1. WMoP2O8F2 (P-1, no. 2): r2SCAN meta-GGA (remark: doubtful: it includes the strain energy of another functional's geometry) E_mix (ref. WPO4F and MoPO4F, both C2/c) -68.34 meV per atom